At the DFT-PBEsol level, tetragonal intermetallic Zn₃In in I4/mmm, No. 139 (on the lattice of Pd3In) (remark: without LO-TO splitting) shows a highest zone-center phonon frequency of 188 cm-1.
According to GLLB-SC, orthorhombic lead(II) zirconate in Imma, No. 74 has a calculated smallest direct gap of 4.237 eV.
At the DFT (LDA) level, rhombohedral intermetallic Mg₂NiAu₃ in R3̄m, No. 166 shows a density of states within about 0.2 eV of the Fermi level of 0.463 states/eV per atom.
At the HSE12 level, monoclinic La₃LuN₂Se₂F₂ in Cm, No. 8 (remark: doubtful: it includes the strain energy of another functional's geometry) shows an energy of mixing from La2NSeF and Lu2NSeF in the C2/m structure of 46.49 meV/atom.
According to DFT-HSE06, monoclinic TaTiGe₂Si₂ in C2/m, No. 12 has a calculated band gap of 0.00 eV.
At the DFT (LDA) level, rhombohedral H₆O₂ICl in R3m, No. 160 (remark: doubtful: it relaxed to a cell whose proportions differ from the given one's by over 8%) shows a lowest optical phonon at the zone centre (negative if imaginary) of 72.56 cm⁻¹.
At the DFT-r2SCAN level, triclinic calcium zinc mercury arsenide (Ca₄Zn₃HgAs₄) in P1, No. 1 shows a density of 5.055 g/cm³, a mean distance to the nearest neighbour of 2.687 Å, a lattice constant a of 5.492 Å, a lattice constant b of 7.878 Å, a lattice constant c of 7.888 Å and a mean distance from Zn to its 4 nearest neighbours of 2.603 Å.
According to r2SCAN+rVV10, tetragonal indium orthophosphate in I4₁/amd, No. 141 has a mean electron effective mass of 0.36 m_e.
At the DFT-PBEsol level, tetragonal intermetallic ScLa₂Y in P4/mmm, No. 123 shows a volume of 31.0 Å³/atom.
At the SOGGA level, rhombohedral radium platinum bromide (RaPtBr₆) in R3̄m, No. 166 shows a formation energy of -1.13 eV/atom.
At the EAM (force field) level, Zr2CoNi in P21/m (at 4 GPa) (remark: doubtful: it relaxed to a cell whose proportions differ from the given one's by over 8%) shows a volume of 15.6 Å³/atom.
At the DD-r2SCANH+SOC level, GaAl2Sb3 in C2221 shows a calculated smallest direct gap of 1.369 eV.